crystal, symmetry, functional, result
hexagonal Al3PdSi2Zr3, "P-62m, No. 189", PET-OMat-S (machine-learned potential), elastic constant C44 82.07 GPa; Poisson's ratio (Hill average) 0.341; longitudinal speed of sound in a polycrystal 5.885 km/s; transverse speed of sound in a polycrystal 2.889 km/s; elastic Debye temperature 374.4 K
trigonal Al2C2MoTa3, "P3m1, No. 156", PBEsol+DMFT, calculated band gap 0.00 eV
cubic Pd3Se4V, "P-43m, No. 215", vdW-DF-cx, density of states within about 0.2 eV of the Fermi level 1.115 states/eV per atom
tetragonal AuK5O2S, "P4/mmm, No. 123", DFT-HSE06, formation energy -1.06 eV/atom